* tetragonal Ba$_{2}$Au$_{4}$GaSi$_{3}$ (space group No. 115): r²SCAN quadrupole coupling size (Ga) 20.2 MHz, highest NQR line (Ga) 10.1 MHz
* CoTa2S6 (space group C2/m): r²SCAN+rVV10 quadrupole coupling size (Ta) 1169 MHz, highest NQR line (Ta) 242 MHz
* hexagonal Ca$_{2}$ZnSn$_{3}$ (space group No. 194): r²SCAN quadrupole coupling size (Zn) 26.3 MHz, highest NQR line (Zn) 7.88 MHz
* tetragonal ScMgZr$_{2}$C (space group No. 123): r²SCAN quadrupole coupling size (Mg) 0.212 MHz, highest NQR line (Mg) 0.064 MHz, field gradient Vzz (Zr) -22.6 ×10²¹ V/m², field gradient's asymmetry (Zr) 0.15, quadrupole coupling size (Zr) 96.3 MHz, highest NQR line (Zr) 28.8 MHz
* NiCo2MnTe6 (space group R3): r²SCAN quadrupole coupling size (Mn) 5.52 MHz, highest NQR line (Mn) 1.66 MHz
* tetragonal La$_{2}$MgSn$_{2}$ (space group No. 127): r²SCAN quadrupole coupling size (Mg) 0.200 MHz, highest NQR line (Mg) 0.060 MHz, field gradient Vzz (Sn) -15.8 ×10²¹ V/m², field gradient's asymmetry (Sn) 0.90
* orthorhombic CoGaAl$_{2}$ (space group No. 63): r²SCAN quadrupole coupling size (Ga) 36.0 MHz, highest NQR line (Ga) 18.7 MHz, field gradient Vzz (Al) -1.40 ×10²¹ V/m², field gradient's asymmetry (Al) 0.53, quadrupole coupling size (Al) 4.98 MHz, highest NQR line (Al) 1.42 MHz
* tetragonal BaCuF$_{4}$ (space group No. 140): r²SCAN+U quadrupole coupling size (Cu) 73.6 MHz, highest NQR line (Cu) 36.8 MHz, field gradient Vzz (F) 8.73 ×10²¹ V/m², field gradient's asymmetry (F) 0.30